r²SCAN gives FeSSe (P213, cubic) a static k value of 20.5.